Simulation summary

With r2SCAN meta-GGA, we obtain for Ca₃AlAs₃ (space group Pnma) an enthalpy of formation of -1.27 eV per atom.
With r2SCAN meta-GGA, we obtain for Sn₂Ge (space group C2/m) a density of 5.56 g/cm³, a decomposition energy (negative if stable) of 34 meV/atom, a cohesive energy of 3.43 eV per atom and a total DOS at the Fermi energy of 0.02 per eV per atom.